First-principles data

Compound  Case  Functional  ¹¹B nuclear quadrupole coupling eQV_zz/h [MHz]  Local spin population from Voronoi analysis [electrons]  Integrated s spin density inside the atomic PAW sphere [electrons]  net p-electron spin within the atom's projector augmented-wave sphere [electrons]
cubic BN  (V_N + Si_B) complex, charge 0, spin 1, about C3v symmetry, nucleus: B with 4 N at 1.55 to 1.57 Å, 4.22 Å from the atom with the most spin, mean of 6 alike  HSE06 hybrid DFT  -0.08  0.014  0.003  0.009